DFT results

* monoclinic HfO2 (space group P21/c), vanadium (V, which isn't a vacancy) on Hf's site, charge +2, spin 1/2, about C1 symmetry, nucleus: O with 3 Hf at 2.14 to 2.20 Å and 1 O at 2.44 Å, with the most spin: PBEsol on HSE06 geometries (remark: a lower, rearranged state exists) Fermi contact hyperfine coupling a$_{iso}$ of ¹⁷O -23.8 MHz, ¹⁷O anisotropic HFCC A$_{aniso}$ (A∥ = A$_{iso}$ + 2A_aniso) -82.6 MHz, ¹⁷O quadrupole coupling constant -7.50 MHz, spin-up minus spin-down electron count in the atom's Voronoi cell 0.535 electrons